Computed values

DFT (LDA) predicts that tetragonal germanium oxide (+1% [001] uniaxial strain) has an electron band mass of 0.23 m_e. DFT (LDA) predicts that Ge₃SiO₈ (space group C2, monoclinic) has an electron band mass of 0.51 m_e. DFT-PBEsol gives TiGeSiO6 (space group P2) (-3% uniaxial strain along [010], other dimensions held) an electron band mass of 3.14 m_e. PBEsol+D3(BJ) gives BiSbSe₂Te (space group R3m, rhombohedral) (remark: doubtful: the gap is so narrow that the bands may be inverted) an electron band mass of 0.11 m_e. DFT-r2SCAN gives Sc₂In₃Al₂N₇ (space group R3m, rhombohedral) (+0.5% [0001] uniaxial strain) an electron band mass of 0.58 m_e. revPBE+D3(BJ) gives theta-aluminium oxide (space group C2/m, monoclinic) (-1% (001) biaxial strain) an electron band mass of 0.40 m_e. DFT-PBEsol gives CdSnMgO₃ (space group Pmm2, orthorhombic) an electron band mass of 0.38 m_e. rev-vdW-DF2 predicts that fluorite CdF2 (space group Fm-3m) (on the lattice of CaF2) has an electron band mass of 0.37 m_e. As measured, unstrained CdF2 (Fm-3m) has an electron mass of 0.4 m_e. r2SCAN+rVV10 gives YSc₄GaN₆ (space group Cm, monoclinic) an electron band mass of 0.29 m_e. DFT-PBE gives La₂LuScO₆ (space group Pm, monoclinic) an electron band mass of 0.67 m_e. DFT (LDA) predicts that WMoTe₄ (space group Pmmn, orthorhombic) (-1.5% [001] uniaxial strain) has an electron band mass of 0.53 m_e. revPBE+D3(BJ) gives GaAl₃N₄ (space group P3m1, trigonal) (+3% biaxial strain in (0001), no Poisson relaxation) an electron band mass of 0.25 m_e. DFT-PBE gives Au₃TaS₂Te₂ (space group Cmm2, orthorhombic) (-2.4% (010) biaxial strain) an electron band mass of 0.24 m_e. revPBE+D3(BJ) gives CdMg₃F₈ (space group C2/m, monoclinic) an electron band mass of 0.58 m_e. r2SCAN+rVV10 gives GeSb2Se4 (space group R3m) (remark: doubtful: the gap is so narrow that the bands may be inverted) an electron band mass of 0.61 m_e. mBJ predicts that Na₂CaNI (space group P4/mmm, tetragonal) has an electron band mass of 0.32 m_e.